DFT results

| crystal | space group | theory | volume [A^3/atom] |
|---|---|---|---|
| Fe4Ni5Pt3 | Cmm2, No. 35 | r2SCAN | 12.4 |
| Bi6Se | R-3m, No. 166 | r2SCAN+D4 | 34.5 |
| CsNbTeO6 | P312, No. 149 | r2SCAN | 18.3 |
| HfNTe | C2/m, No. 12 | r2SCAN | 20.9 |
| Dy2Ru2GaSi3 | P2_1/m, No. 11 | r2SCAN | 17.8 |
| CsBa6Ru2Ir3O18 | C2/m | r2SCAN+rVV10 | 15.7 |
| Cu16Zn8Sn7AsPTe7Se24 | Cm, No. 8 | HSEsol | 23.6 |
| TlMo3Se3 | P63/m | r2SCAN | 23.2 |
| Sc5C2O3 | C2/m | r2SCAN | 11.7 |
| HgBeS2 | I-42d, No. 122 | r2SCAN+rVV10 | 19.0 |
| Si25C23 | P3m1, No. 156 | r2SCAN | 10.7 |
| Sr8CuIn14SbSe16S16 | Pm, No. 6 | HSEsol | 26.6 |